Compound  Case  Method  Remark  Result
InGaZnO4 in the amorphous phase  O atom (bonded to 2 In, 1 Ga and 1 Zn; 2.94 Å from the defect) at an O vacancy holding one H (charge -1; as H on metal; the missing O was bonded to 2 In, 1 Ga and 1 Zn; nearest metals In at 2.1 Å, Ga at 2.1 Å, Zn at 2.2 Å, In at 2.3 Å and Zn at 3.3 Å)  HSE06 on r²SCAN geometries  such values missed their lab check; a learned potential made the glass; it may ionize in a larger cell; metals trap two of the electrons, and in HSE06 such forms are almost never as stable as charge +1  quadrupole coupling C_Q of ¹⁷O 2.25 MHz
SiH2Cl2 adsorbed on α-cristobalite SiO2(101) with 2.4 OSiMe3 and 2.4 OH per nm²  coverage 0.61 per nm², intact  r²SCAN+rVV10  not checked against measurements; distant slab atoms move, so it may depend on the cell's size; one of several forms of this termination  adsorption energy (negative if bound) -0.45 eV